compound, symmetry, case, measured, method, remark, result
monoclinic CNTh, "C2/m, monoclinic", -, -, RPBE, -, RPBE-calculated nitrogen adsorption energy ΔE_N* 0.14 eV
beta-trilithium vanadate, -, -, -, r2SCAN+U+rVV10, -, formation energy per atom -2.48 eV atom⁻¹
cubic PbI2 (plumbous iodide), "Fd-3m, cubic", -, "PbI2 (P-3m1): band gap = 2.32 eV (298 K, direct)", HSE, -, calculated direct gap E_g^dir 3.41 eV
Y2Mo2O7, I41/a, -, -, r2SCAN+U+rVV10, -, mass per unit volume 5.91 g/cm3; E_compound − E_competing phases -25 meV per atom
InPO4, I41/amd, -, -, r²SCAN, -, hydrogenic donor binding energy 77.99 meV; effective donor Bohr radius a_D 10.0 Å; effective static dielectric constant seen by a point charge 9.4
rhombohedral GaS (gallium monosulfide), "R3m, rhombohedral", (11-20) facet, -, r²SCAN, -, E_surf 0.81 J/m²
rhombohedral Pb2Se3Tl2, "R-3m, rhombohedral", -, -, r2SCAN+rVV10, -, average volume per atom 30.0 Å³ per atom
hexagonal Ba3BrCa4ClH12(10-11) surface, "P-6, hexagonal", -, -, r²SCAN, -, E_surf 0.48 J/m²
LuAG (lutetium aluminium garnet), -, "neutral vacancy on the oxygen sublattice (V_O), O-rich", -, r²SCAN, -, formation enthalpy 6.92 eV
tetragonal As4Ga2SiZn(110) surface, "I-42m, tetragonal", -, -, r2SCAN+rVV10, -, E_surf 0.90 J/m²
monoclinic B12Mn31ScSi8, "Pm, monoclinic", -, -, r²SCAN, the magnetic order is undecided, magnetic moment per atom 1.63 Bohr magnetons per atom
triclinic B8Br3Ir6Pt2, "P-1, triclinic", -, -, r²SCAN, -, formation energy per atom -0.27 eV atom⁻¹
RbNbSe2, P63/mmc, -, -, r2SCAN+rVV10, -, shear modulus 40 GPa; elastic modulus (E) 99 GPa
triclinic Ba7O32Ru8, "P1, triclinic", -, -, r2SCAN+U, -, mass per unit volume 4.59 g/cm3; E_compound − E_competing phases 69 meV per atom; N(E_F) 0.20 per eV per atom
rhombohedral Nb2O3 (diniobium trioxide), "R-3c, rhombohedral", -, -, r²SCAN, -, mass per unit volume 6.68 g/cm3
rhombohedral BiLuNa2Te4(01-18) surface, "R-3m, rhombohedral", -, -, r2SCAN+rVV10, -, E_vac − E_VBM 4.93 eV